DFT results

## the reaction SiHI* → SiH* + I* on Si-terminated C49-TiSi2(021) (axes a < c < b)
optB88-vdW//rev-vdW-DF2 results
remark: the same calculation in rev-vdW-DF2 missed its lab check
intrinsic activation energy of the surface step, from the adsorbed reactant: 0.17 eV

## loss of the CH3C(CH)CHC(CH2)CH3 ligand from Ru(CH3C(CH)CHC(CH2)CH3)* to the Ru(0001) surface, leaving Ru*
r2SCAN+rVV10//rev-vdW-DF2 results
remark: the same calculation in rev-vdW-DF2 missed its lab check
intrinsic activation energy of the surface step, from the adsorbed reactant: 0.53 eV

## *BHF → *BH + *F over Mo(110)
optB88-vdW//rev-vdW-DF2 results
remark: the same calculation in rev-vdW-DF2 missed its lab check
intrinsic activation energy of the surface step, from the adsorbed reactant: 1.08 eV

## HCl_ads → Cl_ads + H_ads on the (0001) surface of cobalt
RPBE//rev-vdW-DF2 results
remark: the path may rise further; only an estimate, as no saddle converged; the reactant is unbound in this method, so this means little
intrinsic activation energy of the surface step, from the adsorbed reactant: 0.21 eV